Computed values

the reaction CH3CNHCH2* → CH3CNHCH* + H* on Ru(0001)
functional: r2SCAN+rVV10//rev-vdW-DF2
remark: not checked against measurements
reaction energy for separately adsorbed reactants and products: -0.17 eV

CH3CC* → CH2CC* + H* on Al/Co-terminated CoAl(110)
functional: RPBE//rev-vdW-DF2
remark: not checked against measurements
reaction energy for separately adsorbed reactants and products: 0.19 eV

AlCl3I* -> AlCl3* + I* on γ-TiAl(110) with Al termination
functional: r2SCAN+rVV10//rev-vdW-DF2
remark: this method puts whole depositions too far uphill; the slab's lower magnetic state isn't used
reaction energy for separately adsorbed reactants and products: -0.69 eV

O* + NH2* → OH* + NH* on Si-terminated NiSi2(111)
functional: optB88-vdW//rev-vdW-DF2
remark: not checked against measurements
reaction energy for separately adsorbed reactants and products: 0.12 eV

the reaction Al(CH3CH(CH2)CH3)(Cp)* → Al(Cp)* + CH3CH(CH2)CH3* on Al/Rh-terminated RhAl(110)
functional: RPBE//rev-vdW-DF2
remark: this method puts whole depositions too far uphill
reaction energy for separately adsorbed reactants and products: -0.33 eV

dissociation step *Al(CH3)F2 → *AlF2 + *CH3 on the (321) facet of Mo
functional: r2SCAN+rVV10//rev-vdW-DF2
remark: this method puts whole depositions too far uphill
reaction energy for separately adsorbed reactants and products: -0.54 eV

the reaction OOH* → OH* + O* on Cu(111)
functional: r2SCAN+rVV10//rev-vdW-DF2
remark: not checked against measurements
reaction energy for separately adsorbed reactants and products: -2.94 eV

Si(110) with H termination away from the reaction site, reaction AlCl3(g) → AlCl2* + Cl* (dissociative adsorption) at two bonded surface atoms (bare Si and bare Si), 1.25 nm² surface cell
functional: RPBE//r2SCAN+rVV10
remark: not checked against measurements
energy of reaction, from isolated reactants to product: -1.17 eV

otherwise clean GaN(10-10), reaction Al(CH3)2* → AlCH3* + CH3* (decomposition of an adsorbed fragment; the group's CH3 moves to a surface Ga atom that is three or more bonds from its site, and its Al atom bonds to a surface N atom that is two bonds from its site) at two bonded surface atoms (Ga-H and N-Al(CH3)2), 1.32 nm² cell
functional: RPBE//r2SCAN+rVV10
remark: not checked against measurements
reaction energy (negative = exothermic): -0.49 eV

amorphous HfO2 film surface with an areal OH density of 6.7/nm², reaction O-H* + HfCl4 → O-HfCl3* + HCl at a full inhibitor layer of hexanethiol (bound by HexSH + OH* → C6H13S* + H2O; 4.2 per nm²), 1.19 nm² supercell
functional: r2SCAN+rVV10
remark: not checked against measurements; one patch of a glass that a learned potential made; the separated products may be too high
reaction energy to the fully separated products, referenced to the separated reactants: 0.22 eV

dissociation of COOH* into CO2* and H* on Si-terminated hexagonal MoSi2(10-11)
functional: rev-vdW-DF2
remark: not checked against measurements; the surface itself rearranges
reaction energy for separately adsorbed reactants and products: -0.28 eV

reaction (Cp)* → cyclo[CCHCHCHCH]* + H* on Rh(111) precovered with 3.0 I per nm², surface cell area 1.01 nm²
functional: r2SCAN+rVV10//rev-vdW-DF2
remark: not checked against measurements; the slab's lower magnetic state isn't used
reaction energy for separately adsorbed reactants and products: 0.66 eV

reaction TaCp(CO)* → Ta(CO)* + (Cp)* on Al-terminated Al3Ta(110)
functional: optB88-vdW//rev-vdW-DF2
remark: this method puts whole depositions too far uphill
reaction energy for separately adsorbed reactants and products: 1.90 eV

amorphous SiO2 with one OH group to six Si (modelled as Si36O75H6), reaction Si-O + HF → Si-F + H-O of one molecule with one Si-O bond, at one 1.64 Å bond picked for a low transition state, with the attacked Si bonded to 4 O, and the leaving O to 2 Si at an angle of 120° to the bond
functional: rev-vdW-DF2 on r2SCAN+rVV10 geometries
remark: the same calculation in r2SCAN+rVV10 missed its lab check on reaction energies; the glass is a bond-switching model; counted from a lower form of the glass
ΔrE relative to the infinitely separated molecule and glass, negative if exoergic: -0.46 eV

the reaction Al(N(CH3)2)Br2* → Al(N(CH3)2)Br* + Br* on Al/Sc-terminated Al3Sc(111)
functional: optB88-vdW//rev-vdW-DF2
remark: this method puts whole depositions too far uphill
reaction energy for separately adsorbed reactants and products: -0.15 eV

amorphous Zr2Al2O7, reaction Al-O + HF → Al-F + H-O of one molecule with one Al-O bond, mean over 3 typical bonds
functional: rev-vdW-DF2 on r2SCAN+rVV10 geometries
remark: the same calculation in r2SCAN+rVV10 missed its lab check on reaction energies; a learned potential made the glass; the search is unsure in glasses with a metal; many such bonds gave no path; at some sites the attacked bond doesn't fully break; at some sites it includes a lasting rearrangement of the glass
ΔrE relative to the infinitely separated molecule and glass, negative if exoergic: -0.11 eV

clean (001) surface of C54-TiSi2, reaction HfCp(NMe2)3 → Hf(NMe2)3* + C5H5* (HfCp(NMe2)3 = (cyclopentadienyl)tris(dimethylamido)hafnium), 1.57 nm² supercell
functional: optB88-vdW//r2SCAN+rVV10
remark: not checked against measurements; other bonds change too; the slab has a lower form
adsorbed-product state energy with respect to the isolated reactants: -2.32 eV

amorphous TiO2 film surface with an areal OH density of 4.1/nm², reaction O-H* + HfCl4 → O-HfCl3* + HCl at a full inhibitor layer of bis(dimethylamino)dimethylsilane (bound by SiMe2(NMe2)2 + H* → SiC4H12N* + C2H7N; 2.0 per nm²), 1.46 nm² supercell
functional: optB88-vdW//r2SCAN+rVV10
remark: not checked against measurements; one patch of a glass that a learned potential made; the separated products may be too high
reaction energy to the fully separated products, referenced to the separated reactants: -0.22 eV

amorphous Al2O3 with 7.2 OH per nm², reaction OH* + AcOH → OAc* + H2O (AcOH = acetic acid), 1.11 nm² cell
functional: optB88-vdW//r2SCAN+rVV10
remark: not checked against measurements; one patch of a glass that a learned potential made; other bonds change too; the slab has a lower form
reaction energy to the fully separated products, referenced to the separated reactants: -0.62 eV
desorption energy of the gaseous by-product: 0.35 eV

a-SiO2 (1.4 free OH nm⁻²), etch step (*O)3SiF + HF(g) → (*O)2SiF2 + *OH (HF breaking the Si-O back bond), cleavage of the 1.65 Å bond of the Si initially coordinated by F at 1.58 Å and O at 1.63, 1.63 and 1.65 Å, cell area 1.45 nm²
functional: r2SCAN+rVV10
remark: not checked against measurements; one patch of a glass that a learned potential made; one site of one small amorphous model; other bonds change too; the surface is metastable, as it has a lower form
ΔE_rxn from isolated reactants to product: -2.17 eV

dissociation of adsorbed HCHO into adsorbed HCO and an adsorbed H atom on Ni-terminated δ-Ni2Si(100) (axes b < a < c)
functional: RPBE//rev-vdW-DF2
remark: not checked against measurements
reaction energy for separately adsorbed reactants and products: -0.11 eV

the reaction Ta(NH3)F5* → Ta(NH2)(HF)F4* on N-terminated ε-TaN(10-11)
functional: optB88-vdW//rev-vdW-DF2
remark: this method puts whole depositions too far uphill
reaction energy for separately adsorbed reactants and products: 1.14 eV

elementary step SiH3OC(CH3)(CHC(CH3)(O))(ads) → acac(ads) + SiH3(ads) on the Co(0001) surface, acac: acetylacetonate
functional: RPBE//rev-vdW-DF2
remark: not checked against measurements; a lower, chelated state may have been missed
reaction energy for separately adsorbed reactants and products: -0.91 eV

SiBrCl_ads → SiBr_ads + Cl_ads on silicon-terminated NbSi2(10-12)
functional: rev-vdW-DF2
remark: not checked against measurements
reaction energy for separately adsorbed reactants and products: -0.91 eV